First-principles data

clean m-ZrO2(-111), surface Zr atom (bonded to 6 O, and to Cl of the adsorbate; 1.3 Å below the adsorbate-free surface's top heavy atom; one of 2 alike) beside intact adsorbed BCl3, coverage 0.75 per nm² by HSE06 ΔSCF on r2SCAN+rVV10 geometries (remark: its lab check passed, but had no case like this; less sure for a transition metal in a compound) → core-level Zr 3d5/2 binding-energy shift (relative to the substrate's own line) 0.08 eV